According to DFT-HSE06, Co2VHfB6 (C2/m, #12) has a density of states within about 0.4 eV of the Fermi level of 0.189 states/eV per atom.